Calculated properties

[r2SCAN] SrCuBi (P63/mmc) (remark: with spin-orbit coupling): signed distance to the hull of all other phases (positive above) = 52 meV atom⁻¹
[r2SCAN] B2 PdBe: signed distance to the hull of all other phases (positive above) = -42 meV atom⁻¹, density of states at the Fermi energy = 0.46 per eV per atom
[HSE06] lead zinc zirconium oxide Pb15ZnZr16O48 (Imm2, #44) (remark: with spin-orbit coupling): signed distance to the hull of all other phases (positive above) = 75 meV atom⁻¹
[r2SCAN] PrPaO4 (I41/amd) (remark: with spin-orbit coupling): signed distance to the hull of all other phases (positive above) = 31 meV atom⁻¹